First-principles data

compound  symmetry  theory  frequency of the lowest Γ-point optical mode (negative values denote imaginary frequencies) [cm-1]
Hg2SeS  C2/m  r2SCAN  -62.78